compound  theory  unit cell dimension a [Å]  unit-cell edge length c [Å]  lab value
defect chalcopyrite ZnAl2Se4  r²SCAN  5.572  10.90  a = 5.503, c = 10.9 Å (defect chalcopyrite, 298 K)